| formula | symmetry | method | ρλ product along the least favorable axis [×10⁻¹⁶ Ω m²] |
|---|---|---|---|
| Y4AlGe8 (yttrium aluminum germanide) | Pmm2 | DFT (r2SCAN) | 101 |